Computed values

## V3WCN2 [#44]
PET-OMAD-S (machine-learned potential) results
Hill-averaged shear modulus GH: 133.4 GPa
modulus of elasticity (Hill average): 346.3 GPa
Poisson's ratio νH in the Hill approximation: 0.298
polycrystalline longitudinal sound velocity: 7.122 km/s
polycrystalline transverse sound velocity: 3.820 km/s
elastic-constant Debye temperature TD: 594.0 K

## HfZrNbN2 [#160]
PET-OMat-S (machine-learned potential) results
Hill-averaged shear modulus GH: 104.6 GPa
modulus of elasticity (Hill average): 268.9 GPa
second-order elastic constant C11: 360.9 GPa
second-order elastic constant C12: 113.1 GPa
second-order elastic constant C13: 145.3 GPa
second-order elastic constant C33: 351.5 GPa

## CeBr3 [#176]
MACE-MPA-0 (machine-learned potential) results
Hill-averaged shear modulus GH: 13.19 GPa
modulus of elasticity (Hill average): 32.94 GPa
second-order elastic constant C11: 30.89 GPa
second-order elastic constant C12: 8.11 GPa
second-order elastic constant C13: 24.48 GPa
second-order elastic constant C33: 51.68 GPa

## VPd5Si [#123], on the lattice of TiPd5Si
PET-OMat-S (machine-learned potential) results
Hill-averaged shear modulus GH: 65.46 GPa
modulus of elasticity (Hill average): 172.4 GPa
second-order elastic constant C11: 209.6 GPa
second-order elastic constant C12: 130.3 GPa
second-order elastic constant C13: 122.0 GPa
second-order elastic constant C33: 246.8 GPa